With r2SCAN meta-GGA, we obtain for a Zn atom (bonded to 4 O; 2.83 Å from the defect) at interstitial H (charge -1; as a hydroxyl; nearest metals Zn at 2.2 Å, Ga at 2.2 Å, Ga at 2.6 Å, Zn at 2.8 Å and In at 3.1 Å) in amorphous InGaZnO$_4$ (remark: not checked against measurements; a learned potential made the glass; metals trap two of the electrons, and in HSE06 such forms are almost never as stable as charge +1; includes a lasting rearrangement of the glass; without the cell's charged background, about 0.2 eV higher per unit of positive charge; with the core hole its sign may differ) an initial-state zinc 1s core-electron binding energy minus its mean value in the film without defects of -0.11 eV and an initial-state ΔBE(Zn 1s) vs. the same atom without the defect of 0.10 eV.